Computed values

| compound | system | theory | remark | result |
|---|---|---|---|---|
| H-containing Si vacancy near the interface of Si4O5N2 on (001) Si | d_int = 1.0 Å (in Si, from interface #1) | DFT-HSE06 | one site in one model; one charge is only metastable; the passivant doesn't stay bonded at the defect; the defect moves or rebonds away from this site; this method missed its lab check | ε(+2/+1) − E_VBM, Si -1.51 eV |
| vacancy on an O site with F incorporated, near the interface of SiO2 on Si(001) (structure model 3) | d_int = 0.4 Å (in a-SiO2, from interface #1) | DFT-r2SCAN | one site in one model; one charge is only metastable; the passivant doesn't stay bonded at the defect; its rebonding leaves an atom further out short of a bond; its depth differs with its charge; the same calculation in HSE06 missed its lab check | ε(0/-1) − E_VBM, Si 0.83 eV |
| an O vacancy with added 2 H near the interface of HfO2 on Si(001) | 2.7 Å into the amorphous HfO2 from interface 1, the upper (001) face of Si against HfO2 | DFT-HSE06 | one site in one model; one charge is only metastable; this method missed its lab check | ε(+2/+1) − E_VBM, Si 2.21 eV; ε(+1/0) − E_VBM, Si -0.30 eV |
| substitutional N on the Si site with added H near the Si3N4/Si(001) interface | d_int = 2.1 Å (in Si, from interface #1) | DFT-r2SCAN | one site in one model; one charge is only metastable; includes a wider rearrangement of the stack; its depth differs with its charge; the same calculation in HSE06 missed its lab check | ε(0/-1) − E_VBM, Si 1.23 eV; ε(-1/-2) − E_VBM, Si 1.55 eV |
| interstitial O near the interfaces of the Hf0.5Zr0.5O2/SiO2 stack on Si(001) | d = 0.1 Å into Si, interface 4, lower Si (001)/SiO2, q = 0: bonded to 2 Si, q = -2: bonded to 2 Si | HISS | one site in one model; one charge is only metastable; the defect moves or rebonds away from this site; not converged with the cell's size; its depth differs with its charge; the same calculation in HSE06 missed its lab check | ε(0/-2) − E_VBM, Si 2.31 eV; ε(-1/-2) − E_VBM, Si 2.17 eV |
| oxygen vacancy near the HfSiO4/Si(001) interface | 7.1 Å into the amorphous HfSiO4 film, measured from interface 1 (top (001) surface of Si in contact with HfSiO4), mixed-coordination site (2 Hf, 1 Si) | DFT-HSE06 | one site in one model; one charge is only metastable; a nearby site is lower; a lower state of another sort isn't counted; not converged with the cell's size; a lower structure may be missing; this method missed its lab check | ε(+2/+1) − E_VBM, Si 1.90 eV; energy from the +2/+1 defect level up to the conduction band minimum of silicon -0.77 eV; trap energy ET − EV for the +2/+1 transition, with respect to the a-HfSiO4 valence band 4.83 eV; EC − Et (+2/+1, a-HfSiO4) 1.06 eV |
| interstitial H near the interface of Si2N2O on Si(001) | 4.5 Å into the amorphous Si2N2O from interface 2, bonded to 1 N at charge +1, bonded to 1 N at charge -1 | DFT-HSE06 | one site in one model; one charge is only metastable; its rebonding leaves an atom further out short of a bond; the H stays a proton, with its electrons on the stack's own atoms; its depth differs with its charge; this method missed its lab check | ε(+1/-1) − E_VBM, Si 1.69 eV; energy from the +1/-1 defect level up to the conduction band minimum of silicon -0.57 eV; trap energy ET − EV for the +1/-1 transition, with respect to the a-Si2N2O valence band 3.32 eV; EC − Et (+1/-1, a-Si2N2O) 1.69 eV; ε(0/-1) − E_VBM, Si -0.65 eV; energy from the 0/-1 defect level up to the conduction band minimum of silicon 1.77 eV |